Formula  Method  Remark  Log10 of the doping limit per cm³
SnSe, doped with 10^18.25 cm⁻³ Na, grown at 320 °C with anion share 1  HSE (33% exact exchange) defect energies in mass action  in holes, at the solubility limit  18.87
MoTe2 (dopant: Sb, doping density: 10^18.4/cm³, growth: 650 °C at anion share 0.3)  HSE06 defect energies with mass action  in holes, at the solubility limit  17.84